Calculated properties

Cr3Si-type trimolybdenum silicide, Ga dopant on a Mo site (GaMo), 1 out of 24 by LDA => mean density of states in a window of roughly ±0.4 eV centred on EF 0.504 states/eV per atom
AlCo2Si2 [P-3m1], Sn dopant on a Co site (SnCo), 1 out of 12 by GGA-PBEsol => mean density of states in a window of roughly ±0.4 eV centred on EF 0.265 states/eV per atom
BaMg2PtSi [I4mm], neutral Si interstitial, 25-atom cell by mBEEF (remark: doubtful: the average over energy may be far from the value at the Fermi level itself, and can even change the other way) => mean density of states in a window of roughly ±0.4 eV centred on EF 0.371 states/eV per atom
HgPb3Sn2Te6 [P-1], Bi dopant on a Te site (BiTe) (next to 3 Pb and 3 Sn), 1 out of 18 by HISS => mean density of states in a window of roughly ±0.4 eV centred on EF 0.215 states/eV per atom
AuCo2Cu3Sn6 [P312], Ni dopant on a Co site (NiCo) (next to 2 Cu and 6 Sn), 1 out of 6 by HSE => mean density of states in a window of roughly ±0.4 eV centred on EF 0.321 states/eV per atom
As2Te5 [C2/m], neutral Te vacancy (2-fold site), 35-atom cell by r2SCAN+D3(BJ) => mean density of states in a window of roughly ±0.4 eV centred on EF 0.246 states/eV per atom
CdCu11As4S12Se4 [Cm] by r2SCAN+SOC => mean density of states in a window of roughly ±0.4 eV centred on EF 0.256 states/eV per atom
YB4 [P4/mbm], S substituting for B (site 2 of 3), 3.12% S by mBEEF => mean density of states in a window of roughly ±0.4 eV centred on EF 0.130 states/eV per atom
Mg14SnY [Amm2], Cd dopant on a Mg site (CdMg) (site 4 of 7), 1 out of 42 by HSE => mean density of states in a window of roughly ±0.4 eV centred on EF 0.396 states/eV per atom
C2Hf3N2Ti [P4/mmm], neutral antisite C on the N sublattice (CN), supercell of 32 atoms by GGA-PBEsol => mean density of states in a window of roughly ±0.4 eV centred on EF 0.247 states/eV per atom
ordered Hf0.25Zr0.75P [P3m1], neutral P-site vacancy (VP) (site 4 of 4), supercell of 32 atoms by AM05 => mean density of states in a window of roughly ±0.4 eV centred on EF 0.409 states/eV per atom
AlIr2Mg3Y3 [P31m], Co dopant on an Ir site (CoIr), 1 out of 6 by HISS => mean density of states in a window of roughly ±0.4 eV centred on EF 0.488 states/eV per atom